First-principles data

Cs2HgGeTe4 (I-42m)
functional: r2SCAN+rVV10
heat of formation: -0.66 eV atom⁻¹